First-principles data

Within r2SCAN+rVV10, the band of the O-H stretch of hydrogen-bonded OH bonded to two Hf (one mode per cell) at the reacting site after the step O-H* + HfBr4 → O-HfBr3* + HBr on hydroxylated m-HfO2(-111) (2.3 terminal OH and 2.3 μ-OH per nm²) (in-plane cell area of 1.3 nm²) (remark: not checked against measurements; the product may have lower forms) is found to have an infrared intensity (per cell, field normal to the surface) of 25 km/mol.

Within rev-vdW-DF2, the band of the Si-H stretch of SiH bonded to three Si (4 modes per cell) at the reacting site before the step Si-H* + SiCl4 → Si-SiCl3* + HCl on Si(100)-(2×1), with one H on each dimer atom (1.2 nm² cell) (remark: not checked against measurements) is found to have an infrared intensity (per cell, field normal to the surface) of 69 km/mol.

Within r2SCAN+rVV10, the band of the antisymmetric deformation of SiH3 bonded to O (2 modes per cell) at the reacting site after the step O-H* + SiH3(NiPr2) → O-SiH3* + HNiPr2 on amorphous SiO2 with 4.1 OH per nm² (1.5 nm² cell) (remark: not checked against measurements; one small patch, and a learned potential made the glass; the product may have lower forms) is found to have an infrared intensity (per cell, field normal to the surface) of 48 km/mol.

The band of the O-H stretch of hydrogen-bonded OH bonded to Si (one mode per cell) at the reacting site after the step O-H* + SiMe3(NMe2) → O-SiMe3* + HNMe2 on 4H-SiC(0001), with one OH on each top Si atom (1.0 nm² cell) was studied in rev-vdW-DF2 (remark: not checked against measurements; an idealized termination; the product may have lower forms), where its infrared intensity (per cell, field normal to the surface) equals 76 km/mol.

The band of the symmetric N-H stretch of hydrogen-bonded NH2 bonded to Si (the lower in wavenumber of 2 such; 2 modes per cell) at the reacting site after the step N-MoF5* + N2H4 → N-MoF4(NHNH2)* + HF (earlier: MoF6 binds at N-H and loses F as HF; one surface proton had also moved) on β-Si3N4(0001) with 6.0 NH2 and 6.0 NH per nm² (1.5 nm² cell) was studied in PBEsol (remark: not checked against measurements; the product may have lower forms; rough, from few k-points), where its infrared intensity (per cell, summed over both in-plane directions) equals 370 km/mol.

Within PBEsol, the band of the O-H stretch of OH bonded to three Mg (6 modes per cell) at the reacting site before the step O-H* + HfCl4 → O-HfCl3* + HCl on hydroxylated MgO(111), with 13.1 bridging OH per nm² (in-plane cell area of 0.9 nm²) (remark: not checked against measurements; rough, from few k-points) is found to have an infrared intensity (per cell, summed over both in-plane directions) of 0.0 km/mol.

Within r2SCAN+rVV10, the band of the Ge-O stretch of O bonded to Ge and Si (mixed with the Si-O stretch of O bonded to Ge and Si; one mode per cell) at the reacting site after the step O-H* + SiMe3(NMe2) → O-SiMe3* + HNMe2 on fully passivated Ge(100)-2×1 with one OH on each dimer atom along one side of the row and one H on each along the other (in-plane cell area of 1.3 nm²) (remark: not checked against measurements; this method's intensities are noisy on Si and Ge, and weak ones by twofold or more; the product may have lower forms) is found to have an infrared intensity (per cell, field normal to the surface) of 2.0 km/mol.

The band of the O-H stretch of hydrogen-bonded OH bonded to two Al (one mode per cell) at the reacting site after the step O-H* + MoOCl4 → O-MoOCl3* + HCl on hydroxylated α-Al2O3(0001), with 15.3 bridging OH per nm² (1.4 nm² cell) was studied in PBEsol (remark: not checked against measurements; the product may have lower forms; rough, from few k-points), where its infrared intensity (per cell, summed over both in-plane directions) equals 690 km/mol.

The band of the rock of CH3 bonded to N (the 2nd highest in wavenumber of 3 such; 3 modes per cell) at the reacting site after the step Si-H* + Hf(NMe2)4 → Si-Hf(NMe2)3* + HNMe2 on H-terminated Si0.5Ge0.5(100)-(2×1) (one H per dimer atom) (in-plane cell area of 1.2 nm²) was studied in PBEsol (remark: not checked against measurements; one random arrangement of the alloy; the product may have lower forms; rough, from few k-points), where its infrared intensity (per cell, summed over both in-plane directions) equals 3.1 km/mol.

The band of the antisymmetric C-H stretch of CH3 bonded to C (the higher in wavenumber of 2 such; one mode per cell) at the reacting site after the step EtSH → SEt* + H* (EtSH dissociates at a bond to H) on clean Cu(111) (in-plane cell area of 0.9 nm²) was studied in rev-vdW-DF2 (remark: not checked against measurements; the product may have lower forms), where its infrared intensity (per cell, field normal to the surface) equals 2.0 km/mol.